First-principles data

a vacant O site near the interface of SiO2 on the (001) surface of Si0.75Ge0.25 strained to Si (2.0 Å into the amorphous SiO2 from interface 1, total charge 0, reaction: Si-Si + NH3 → Si-NH2 + H-Si) was studied in r2SCAN meta-GGA (remark: one path at one site in one model; an end point may not be fully relaxed; may include a change elsewhere in the stack; not checked against measurements), where its EIS relative to neutral site + NH3(g) equals -0.04 eV.